Calculated properties

At the DFT-PBEsol level, Ga$_{5}$Pd$_{2}$Sc$_{5}$ [Immm] shows a net moment of 0.00 μB/atom. According to r2SCAN+rVV10, the (11$\bar{2}$0) surface of gallium iodate (Ga(IO$_{3}$)$_{3}$) [P6$_{3}$] (remark: perhaps lowered by a distortion) has a surface energy of 0.68 J/m2. According to r2SCAN+rVV10, GeLi$_{2}$Te$_{3}$ [C2/m] (remark: with most of the surface rearranged) has a mean surface energy of the equilibrium shape of 0.11 J/m², a share of the equilibrium shape on its main form of face of 69 %, a flatness of the equilibrium shape of 1.14, an elongation of the equilibrium shape of 1.61, a sphericity of the equilibrium shape of 0.834 and a formation energy of a 5 nm particle of -0.456 eV per atom. At the DFT (r2SCAN) level, an AlAsGaP(102) slab [I2$_{1}$2$_{1}$2$_{1}$] shows a surface energy of 0.88 J/m2. At the r2SCAN+U level, Fe$_{4}$O$_{24}$P$_{7}$ [P$\bar{1}$] (remark: the magnetic order is undecided) shows a largest atomic moment of 4.03 μB, a magnetisation of 0.13 T and a lead of parallel spins over the best other order of -14 meV per magnetic atom. At the r2SCAN+rVV10 level, PSb$_{2}$Sr [C2/m] shows a shear modulus of 16 GPa and a Young's modulus of 43 GPa. At the DFT (r2SCAN) level, a Ba$_{2}$GaZn(100) slab [P2$_{1}$/m] shows a surface energy of 0.48 J/m2. According to DFT (r2SCAN), CsGeS$_{5}$V [P$\bar{1}$] has a density of 3.18 g/cm³, an energy above competing phases of 63 meV/atom and a cohesive energy of 3.85 eV/atom.